Calculated properties

[PBEsol ΔSCF on r2SCAN+rVV10 geometries] β-Si3N4(0001) with 6.0 NH2 and 6.0 NH per nm², N atom (in H5N2Si; bonded to 2 H and N) of the adsorbed product of the step N-SiH2Cl* + N2H4 → N-SiH2(NHNH2)* + HCl (earlier: SiH2Cl2 binds at N-H and loses Cl as HCl), coverage 0.67 per nm² (remark: its lab check passed, but had no case like this; the product may have lower forms): N 1s BE (vs. E_vac of the adsorbate-free surface, one-point calibration to experiment) = 404.12 eV, N 1s BE shift from the substrate signal = 3.57 eV
[HSE06 ΔSCF on r2SCAN+rVV10 geometries] low-cristobalite SiO2 (101) facet terminated by single silanols at 4.9/nm², N atom (in C4H12N2P; bonded to 2 C and P; one of 2 alike) of the adsorbed product of the step O-H* + P(NMe2)3 → O-P(NMe2)2* + HNMe2, adsorbate coverage of 0.61 per nm² (remark: its lab check passed, but had no case like this; the product may have lower forms): N 1s BE (vs. E_vac of the adsorbate-free surface, one-point calibration to experiment) = 404.72 eV
[r2SCAN ΔSCF on r2SCAN+rVV10 geometries] (111)-oriented TiN with one NH on every N site of the next growth layer, surface N atom (bonded to 3 Ti, and to Al of the adsorbate; level with the adsorbate-free surface's top heavy atom) beside the adsorbed product of the step N-H* + AlMe3 → N-AlMe2* + CH4, adsorbate coverage of 1.08 per nm² (remark: its lab check passed, but had no case like this; an idealized termination; the product may have lower forms): BE(N 1s) relative to the Fermi edge with single-line experimental calibration = 395.92 eV, N 1s BE shift from the substrate signal = -1.30 eV, N 1s CLS in the initial-state approximation, relative to the substrate peak = -1.40 eV, final-state relaxation term in BE(N 1s) − BE(substrate N 1s) = 0.10 eV
[HSE06 ΔSCF on r2SCAN+rVV10 geometries] fluorinated monoclinic HfO2(-111) with a surface F density of 18.3 × 10¹⁴ cm⁻², N atom (bonded to 2 H and N, and to Hf of the surface; donating an H bond to F; one of 2 alike) of intact adsorbed N2H4, adsorbate coverage of 0.76 per nm² (remark: its lab check passed, but had no case like this; the surface is metastable, as it has a lower form; a bond of the surface opens): N 1s BE (vs. E_vac of the adsorbate-free surface, one-point calibration to experiment) = 407.94 eV